DFT results

## HfP in Fm-3m
r2SCAN results
mass per unit volume: 9.75 g/cc
decomposition energy (negative if stable): 74 meV per atom
electronic DOS g(E_F): 0.41 per eV per atom
experimental value: HfP (hexagonal, P63/mmc): density 9.78 g/cm³ (theoretical density)

## YThRh6H2 in Fm-3m
r2SCAN results
mass per unit volume: 11.34 g/cc
decomposition energy (negative if stable): 19 meV per atom
cohesive energy (E_coh): 5.32 eV/atom
electronic DOS g(E_F): 0.65 per eV per atom

## PdTe5 in P2/m
r2SCAN results
mass per unit volume: 6.95 g/cc
decomposition energy (negative if stable): 34 meV per atom
cohesive energy (E_coh): 2.71 eV/atom
electronic DOS g(E_F): 0.38 per eV per atom

## NaBF4 in I41/a
r2SCAN results
mass per unit volume: 2.84 g/cc
decomposition energy (negative if stable): 17 meV per atom
cohesive energy (E_coh): 4.96 eV/atom
experimental value: NaBF4 (Cmcm): density 2.47 g/cm³ (293.15 K)